amorphous InGaZnO4 with a low mass density of 4.75 g cm⁻³, O atom (bonded to 1 In and 2 Ga at 1.86 to 2.14 Å), sample 4, generated by quenching, no defect introduced
functional: r²SCAN
remark: such values missed their lab check; a learned potential made the glass
nuclear quadrupole coupling constant C_Q of ¹⁷O: 5.80 MHz
quadrupole asymmetry parameter η: 0.52